First-principles data

Compound, Symmetry, Theory, Highest LO frequency of the IR-active modes [1/cm]
ordered SiSe1.5S0.5, Cm, r2SCAN and r2SCAN+rVV10, 566
ZnSiO3, Ibam, DFT-r2SCAN, 1141
PtLa2O4, Cmce, DFT-r2SCAN, 585
In2GeS4, Pnma, DFT-r2SCAN, 342